First-principles data

When rock-salt LaTe [Fm-3m] is calculated with r²SCAN, the room-temperature resistivity is 30.0 μΩ cm. In the lab, LaTe (Fm-3m) shows a resistivity of 50 μΩ cm (NaCl type).